Simulation summary

Ti substituting for Ga at the 180° domain wall on (10$\bar{1}$0) in wurtzite GaN, zigzag inversion domain wall IDB*, defect charge +1, one defect in every 99 Å² of wall plane by r²SCAN+rVV10 -> shortest bond distance around Ti at the energetically preferred domain-wall site 1.90 Å, AIM charge of Ti (Bader partitioning) at its optimal site at the domain wall 2.06 e, shortest titanium bond in the energetically preferred domain 1.92 Å, Ti Bader charge in the more stable domain 2.05 e